Computed values

r2SCAN predicts that YSe<sub>2</sub> in P4/nmm has a real part of the dielectric constant at a wavelength of 633 nm of 1.5 and an ε″(633 nm) of 1.8.
r2SCAN predicts that SrGa<sub>2</sub>O<sub>4</sub> in P2<sub>1</sub>/c has a K/G of 2.20, a longitudinal sound velocity of 5.26 km s⁻¹, a sound velocity v<sub>T</sub> (shear mode) of 2.80 km s⁻¹, a Debye velocity of 3.13 km s⁻¹, a Debye temperature (Θ<sub>D</sub>) of 384 K and an amorphous limit of the lattice thermal conductivity of 1.0 W/m-K.
r2SCAN gives LiNiPt2 in Cmmm a shortest Li–Pt bond length of 2.60 Å and a shortest Ni–Pt bond length of 2.60 Å.
HSE06 gives Zn<sub>2</sub>Fe<sub>7</sub>O<sub>12</sub> in I4<sub>1</sub>/amd a calculated lowest direct bandgap of 2.44 eV.
r2SCAN predicts that SrCu<sub>2</sub>GaAl in Imm2 has a reflectivity at 450 nm of 60 %, a reflectivity at 550 nm of 66 %, a reflectivity at 633 nm of 67 % and a reflectivity at 650 nm of 66 %.
r2SCAN gives Hf<sub>4</sub>CuGe in I422 (remark: metallic, and in good metals electrons carry most of the heat) a K/G of 2.82, a longitudinal sound velocity of 3.96 km s⁻¹, a sound velocity v<sub>T</sub> (shear mode) of 1.94 km s⁻¹, a Debye velocity of 2.18 km s⁻¹, a Debye temperature (Θ<sub>D</sub>) of 244 K and an amorphous limit of the lattice thermal conductivity of 0.62 W/m-K.
r2SCAN predicts that TiNb4In in Cmmm has an average partial charge on titanium by Bader partitioning of 0.92 e, an average partial charge on niobium by Bader partitioning of 0.00 e and an average partial charge on indium by Bader partitioning of -0.94 e.
r2SCAN + spin-orbit coupling predicts that Zn<sub>2</sub>GaO<sub>2</sub>N in Cmc2<sub>1</sub> has a spin splitting ΔE<sub>VB</sub> of 1 meV, a k-linear spin-splitting coefficient of the valence band of 0.09 eV Å and a conduction-band spin splitting of 0.00 meV.
r2SCAN gives Ag<sub>2</sub>Sn in C2/m an E<sub>f</sub> of 0.09 eV/atom.
r2SCAN gives Sc5Co4Sn in P4/mmm an Im ε<sub>inter</sub> at ħω = 3 eV of 18 and an Im ε<sub>inter</sub> at ħω = 5 eV of 8.7.
r2SCAN+rVV10 predicts that C<sub>24</sub>H<sub>12</sub>Cl<sub>4</sub>N<sub>4</sub>O<sub>2</sub>S<sub>8</sub> in P-1 has a carbon 2p density of states at the Fermi energy per eV per carbon atom of 0.091, a hydrogen 1s density of states at the Fermi energy per eV per hydrogen atom of 0.00, an oxygen 2p density of states at the Fermi energy per eV per oxygen atom of 0.20, a nitrogen 2p density of states at the Fermi energy per eV per nitrogen atom of 0.022, a sulfur 3p density of states at the Fermi energy per eV per sulfur atom of 0.30 and a chlorine 3p density of states at the Fermi energy per eV per chlorine atom of 0.020.
r2SCAN predicts that SrRuAsF in P4/nmm has an ω<sub>p</sub> of 2.45 eV, a Fermi-surface rms average of v<sub>F</sub> of 4.54 ×10⁵ m/s, a ρλ of 39.6 ×10⁻¹⁶ Ω m², a plasma frequency along the direction where it is lowest of 0.13 eV, a plasma frequency along the direction where it is highest of 3.00 eV and a figure of merit ρλ along the optimal transport axis of 26.4 ×10⁻¹⁶ Ω m².
r2SCAN+rVV10 predicts that La<sub>3</sub>As<sub>2</sub>Se in Immm has a modulus of rigidity of 43.5 GPa, an elastic modulus (E) of 109 GPa, a Poisson's ratio of 0.25, a crystal density of 6.17 g/cm^3, a bulk modulus of 73.7 GPa and a universal elastic anisotropy index of 1.2.
r2SCAN predicts that Sc<sub>4</sub>Ir<sub>2</sub>PtZn in R-3m has a ħω_p (intraband, unscreened) of 4.12 eV, an unscreened plasma energy (minimum over polarisation directions) of 3.89 eV, a lowest plasmon energy ħω_pl of 13.29 eV, a plasmonic figure of merit −ε′/ε″ at 633 nm of 0.38, a solar absorptance of an opaque sample of 40 % and a daylight transmission at 10 nm thickness of 43 %.
r2SCAN gives Zr<sub>2</sub>Ni<sub>3</sub> in Fdd2 a L* of 81, an a* of 0.00, a b* coordinate in CIELAB colour space of 4 and a C*<sub>ab</sub> of 4.
r2SCAN+rVV10 predicts that Ba<sub>3</sub>SnP<sub>3</sub> in P2<sub>1</sub>/c has a hole effective mass at 2° from the normal to the bc plane of 0.32 mₑ, a b-axis hole effective mass of 0.61 mₑ and an effective hole mass along a direction tilted 2° from the c axis of 2.3 mₑ.